DFT results

When ordered Ge1.5Si1.5N4 (C2, No. 5) (+1.2% uniaxial strain along [100]) is calculated with HSE06@PBE, the calculated lowest direct band-gap energy E_dir is 4.294 eV.
When TiSO5 (Pnma, No. 62) (+1.6% biaxial strain in the (001) plane) is calculated with DFT-r2SCAN (remark: doubtful), the CBM effective mass is 1.12 m_0.
We ran DFT-r2SCAN on ordered TiGa0.5Al0.5 (Cmmm, No. 65) (+1.5% biaxial strain in the (100) plane) and found that its mean density of states in a window of roughly ±0.2 eV centred on EF is 0.720 states/eV per atom and its average electron speed at the Fermi level is 3.701 10⁵ m/s.
We ran HSE06@PBE on ordered W0.5Mo0.5Te2 (P-6m2, No. 187) (at 3 GPa) and found that its calculated band gap is 0.91 eV.
When AgCuZrS3 (Cmcm) is calculated with DFT (LDA), the mh* (harmonic average over directions) is 0.551 m_0.
We ran DFT-PBEsol on TaRuAgCo (Pmmm, No. 47) and found that its mean density of states in a window of roughly ±0.2 eV centred on EF is 0.646 states/eV per atom, its average electron speed at the Fermi level is 2.722 10⁵ m/s, its spin polarisation of the electronic states near the Fermi level is -67.16 % and its maximum site-projected spin moment is 0.802 μ_B.
When ZrMoN2 (P-3m1) (+0.5% biaxial strain in the (11-20) plane) is calculated with DFT-PBE, the lattice strain Δd/d0 of the (11-20) planes is -0.327 %.
When zinc-blende magnesium oxide is calculated with DFT-HSE06, the calculated band gap is 5.06 eV. Experimentally, MgO (Fm-3m) has a band gap of 7.77 eV.
We ran DFT-PBE on zinc metatitanate (ZnTiO3) (Pm-3m, No. 221) (at 3 GPa) (remark: doubtful) and found that its mean density of states in a window of roughly ±0.2 eV centred on EF is 0.097 states/eV per atom.
We ran DFT-PBE on Ca3Pd6NiP4 (C2/m, No. 12) and found that its volume per atom is 16.8 A^3/atom.
When silicon tetrabromide (SiBr4) (P21/c, No. 14) (+0.75% uniaxial strain along [001]) is calculated with r²SCAN+D3(BJ), the CBM effective mass is 0.73 m_0.
When GeSi2O6 (C222, No. 21) is calculated with DFT-PBEsol, the volume per atom is 14.7 A^3/atom.